Within r2SCAN, InSn3Sr3 (No. 12) is found to have a ⟨V_Bader⟩(Sr) of 22.5 Å3, a ⟨V_Bader⟩(In) of 31.6 Å3 and a ⟨V_Bader⟩(Sn) of 44.1 Å3.

Within r2SCAN, hcp Hf (P63/mmc) is found to have a first-neighbor distance r(Hf–Hf) of 3.13 angstrom.

Within r2SCAN, BaLaMg6 (No. 38) is found to have an occupation n_5p per Ba atom of 6.0, a centre of gravity of the occupied Ba 5p states with respect to the Fermi energy of -13.69 eV, an occupation n_5d per La atom of 3.2, a centre of gravity of the occupied La 5d states with respect to the Fermi energy of -0.97 eV, an occupation n_4f per La atom of 0.1 and a centre of gravity of the occupied La 4f states with respect to the Fermi energy of -0.60 eV.

Within r2SCAN, Ba2NbOS3 (Immm) is found to have a C44 of 28.3 GPa, a C55 of 16.4 GPa and a C66 of 55.3 GPa.

BaPrMn2O5 (P4/mmm) was studied in r²SCAN+U, where its density of electronic states at ε_F equals 0.083 per eV per atom.

Within r2SCAN, Au2In3Pd3 (No. 193) is found to have an ω_p of 5.10 eV, a root-mean-square Fermi velocity of 7.08 ×10⁵ m/s, a bulk resistivity × electron mean free path of 14.3 ×10⁻¹⁶ Ω m², a minimum unscreened plasma frequency of 4.97 eV, a largest principal plasma frequency of 5.34 eV and a product of resistivity and electron mean free path along the most favourable axis of 12.9 ×10⁻¹⁶ Ω m².

Within r²SCAN+rVV10, Ag3Br6I2Th (No. 12) is found to have a V_zz(Th) of 9.39 ×10²¹ V/m², a (V_xx − V_yy)/V_zz at the Th site of 0.26, a magnitude of e²qQ/h at the Th site of 706 MHz, a highest ν_NQR(Th) of 209 MHz, a V_zz(I) of -47.3 ×10²¹ V/m² and a (V_xx − V_yy)/V_zz at the I site of 0.57.

B4BaCo4 (No. 86) was studied in r2SCAN, where its magnetic moment on the cobalt atom equals 0.60 μ_B.

BaCoSn3 (No. 107) was studied in r2SCAN, where its occupation n_5p per Sn atom equals 2.9 and its centre of gravity of the occupied Sn 5p states with respect to the Fermi energy equals -2.62 eV.

Within r²SCAN+rVV10, C8H4N8 (No. 4) is found to have an energy offset between the first and second valence bands of 0.00 eV.

Within r2SCAN, CoFe3 (No. 11) is found to have a mean net atomic charge of Fe from Bader analysis of 0.05 e and a mean net atomic charge of Co from Bader analysis of -0.14 e.

CCa2Co2Sn2 (No. 12) was studied in r2SCAN, where its mean net atomic charge of Ca from Bader analysis equals 1.41 e, its mean net atomic charge of Co from Bader analysis equals -0.27 e, its mean net atomic charge of Sn from Bader analysis equals -0.57 e and its mean net atomic charge of C from Bader analysis equals -1.14 e.